{"formula": "Co3Au3Zn2Ga4", "sg": "P4/mmm", "xc": "r2SCAN meta-GGA", "crystal density [g/cc]": 11.80, "ΔE vs. competing phases [meV per atom]": 61, "energy of cohesion [eV per atom]": 3.38, "DOS at EF [per eV per atom]": 0.29}
{"formula": "ferric oxide", "sg": "P3121", "lab value": "Fe2O3 (R-3c): cohesive energy = 2404.3 kJ/mol (298 K); Fe2O3 (hematite, R-3c): density = 5.27 g/cm³ (initial density before shock)", "xc": "DFT (PBE)", "crystal density [g/cc]": 3.37, "ΔE vs. competing phases [meV per atom]": 114, "energy of cohesion [eV per atom]": 5.01}
{"formula": "CsCuF4", "sg": "I4/mcm", "xc": "r2SCAN+rVV10", "crystal density [g/cc]": 4.06, "ΔE vs. competing phases [meV per atom]": 85, "energy of cohesion [eV per atom]": 3.57}
{"formula": "potassium hexachlorotantalate(V)", "sg": "Pmmn", "xc": "r2SCAN+rVV10", "crystal density [g/cc]": 3.06, "energy of cohesion [eV per atom]": 3.98}
{"formula": "AgHgSI", "sg": "Pmma", "lab value": "AgHgSI (high-temperature orthorhombic): density = 6.67 g/cm³ (directly measured density)", "xc": "r2SCAN+rVV10", "crystal density [g/cc]": 6.77, "ΔE vs. competing phases [meV per atom]": -9, "energy of cohesion [eV per atom]": 2.38}
{"formula": "KLaTi2O6", "sg": "P4/mmm", "xc": "r2SCAN+U", "crystal density [g/cc]": 5.13, "ΔE vs. competing phases [meV per atom]": -23}
{"formula": "LiCu2TaSe4", "sg": "P-42m", "xc": "vdW-DF-cx", "crystal density [g/cc]": 5.41}
{"formula": "TlCu(CO3)(OH)", "sg": "P63/m", "xc": "r2SCAN+rVV10", "crystal density [g/cc]": 5.64, "ΔE vs. competing phases [meV per atom]": 14, "energy of cohesion [eV per atom]": 4.63}
{"formula": "BaEuCd2", "sg": "Fm-3m", "xc": "DFT (PBE)", "crystal density [g/cc]": 6.16, "ΔE vs. competing phases [meV per atom]": 34, "energy of cohesion [eV per atom]": 1.65, "DOS at EF [per eV per atom]": 0.80}
{"formula": "NiAs2O6", "sg": "P-31m", "xc": "r2SCAN meta-GGA", "crystal density [g/cc]": 5.79, "ΔE vs. competing phases [meV per atom]": -57, "energy of cohesion [eV per atom]": 4.36}
{"formula": "Hf5Sn2Te2Se10", "sg": "Pm", "xc": "r2SCAN+rVV10", "crystal density [g/cc]": 6.90, "ΔE vs. competing phases [meV per atom]": 61, "energy of cohesion [eV per atom]": 5.03}
{"formula": "RhCu2", "sg": "P-3m1", "xc": "DFT (PBEsol)", "crystal density [g/cc]": 10.40, "DOS at EF [per eV per atom]": 0.88}
{"formula": "Li4La5C2", "sg": "I4/mmm", "xc": "r2SCAN+rVV10", "crystal density [g/cc]": 4.68, "energy of cohesion [eV per atom]": 3.81}
{"formula": "cesium ozonide", "sg": "P21/m", "xc": "r2SCAN meta-GGA", "crystal density [g/cc]": 3.69, "ΔE vs. competing phases [meV per atom]": 67, "energy of cohesion [eV per atom]": 2.96}
{"formula": "Sc3Nb2Si4", "sg": "P21/c", "xc": "r2SCAN meta-GGA", "crystal density [g/cc]": 4.61, "ΔE vs. competing phases [meV per atom]": 38, "energy of cohesion [eV per atom]": 5.67, "DOS at EF [per eV per atom]": 0.59}
{"formula": "AgRuO3", "sg": "R-3", "xc": "r2SCAN meta-GGA", "crystal density [g/cc]": 6.72, "ΔE vs. competing phases [meV per atom]": -23, "energy of cohesion [eV per atom]": 4.34}
{"formula": "LaSiSb", "sg": "Cmcm", "xc": "r2SCAN+rVV10", "crystal density [g/cc]": 6.03, "ΔE vs. competing phases [meV per atom]": 168, "energy of cohesion [eV per atom]": 4.79, "DOS at EF [per eV per atom]": 0.31}
{"formula": "ilmenite-type magnesium metagermanate", "lab value": "density = 4.97 g/cm³ (ilmenite)", "xc": "DFT (PBE)", "crystal density [g/cc]": 4.77, "ΔE vs. competing phases [meV per atom]": 19, "energy of cohesion [eV per atom]": 5.02}
{"formula": "LiSr2TiN3", "sg": "P4/nmm", "xc": "r2SCAN meta-GGA", "crystal density [g/cc]": 4.43, "energy of cohesion [eV per atom]": 4.57, "DOS at EF [per eV per atom]": 0.03}
{"formula": "Rb2HfI6", "sg": "Fm-3m", "xc": "r2SCAN+rVV10", "crystal density [g/cc]": 4.89, "ΔE vs. competing phases [meV per atom]": 8, "energy of cohesion [eV per atom]": 3.28}
{"formula": "NaPt2P", "sg": "P4/nmm", "xc": "r2SCAN meta-GGA", "crystal density [g/cc]": 9.56, "energy of cohesion [eV per atom]": 4.43, "DOS at EF [per eV per atom]": 0.46}
{"formula": "CsCoO2", "sg": "C2/c", "xc": "r2SCAN+U", "crystal density [g/cc]": 5.14}
{"formula": "pyrochlore gadolinium hafnate", "xc": "r2SCAN meta-GGA", "crystal density [g/cc]": 8.90, "ΔE vs. competing phases [meV per atom]": -1, "energy of cohesion [eV per atom]": 7.49}
{"formula": "La2CoRuO6", "sg": "P21/c", "xc": "r2SCAN+U", "crystal density [g/cc]": 7.08, "ΔE vs. competing phases [meV per atom]": -27}